DFT results

Formula  System  Functional  Remark  (+1/-1) charge transition level above the a-InGa<sub>3</sub>Zn<sub>2</sub>O<sub>8</sub> VBM [eV]
extra H atom at an interstitial site near the amorphous Al<sub>2</sub>O<sub>3</sub>/amorphous InGa<sub>3</sub>Zn<sub>2</sub>O<sub>8</sub> interface  within amorphous InGa<sub>3</sub>Zn<sub>2</sub>O<sub>8</sub>, 5.5 Å off interface 2, attached to 1 O in charge state q = +1, to 2 Ga in charge state q = -1  TASK  one site in one model; one charge is only metastable; the glass itself may hold the carrier; the same calculation in HSE06 missed its lab check  2.76